Calculated properties

Crystal & Method & Remark & Result \\
\hline
Ge$_{18}$Sb$_{12}$Se$_{70}$ glass & r2SCAN+D3 & a learned potential made the glass & formation energy -0.154 eV/atom \\
amorphous Zr57Hf43 oxide & r2SCAN meta-GGA & a learned potential made the glass & static dielectric constant 23.041 \\
85.7SiO$_2$·14.3B$_2$O$_3$ glass & r2SCAN meta-GGA & a learned potential made the glass & static dielectric constant 3.634 \\
Ge$_{41}$As$_{25}$Se$_{34}$ glass & r2SCAN+rVV10 & a learned potential made the glass & harmonic heat capacity (100 K) 0.224 J/(g K); harmonic heat capacity (150 K) 0.271 J/(g K); harmonic heat capacity (200 K) 0.294 J/(g K); harmonic heat capacity (250 K) 0.306 J/(g K); harmonic heat capacity (300 K) 0.314 J/(g K); harmonic heat capacity (400 K) 0.321 J/(g K) \\
In$_{13}$Ge$_{47}$Te$_{40}$ glass & r2SCAN+rVV10 & a learned potential made the glass & harmonic heat capacity (100 K) 0.190 J/(g K); harmonic heat capacity (150 K) 0.218 J/(g K); harmonic heat capacity (200 K) 0.230 J/(g K); harmonic heat capacity (250 K) 0.237 J/(g K); harmonic heat capacity (300 K) 0.240 J/(g K); harmonic heat capacity (400 K) 0.244 J/(g K) \\
Ge$_{34}$Sb$_{13}$Te$_{23}$S$_{30}$ glass & r2SCAN+rVV10 & a learned potential made the glass & harmonic heat capacity (500 K) 0.307 J/(g K); harmonic heat capacity (600 K) 0.309 J/(g K) \\
58.6SiO$_2$·36.6MgO·4.7K$_2$O glass & r2SCAN with HSE06's shift & a learned potential made the glass & computed Tauc gap 5.893 eV; refractive index at 633 nm 1.536 \\
Ge$_{39}$Te$_7$Se$_{54}$ glass & r2SCAN+rVV10 & a learned potential made the glass & harmonic heat capacity (100 K) 0.215 J/(g K); harmonic heat capacity (150 K) 0.257 J/(g K); harmonic heat capacity (200 K) 0.278 J/(g K); harmonic heat capacity (250 K) 0.289 J/(g K); harmonic heat capacity (300 K) 0.296 J/(g K); harmonic heat capacity (400 K) 0.303 J/(g K) \\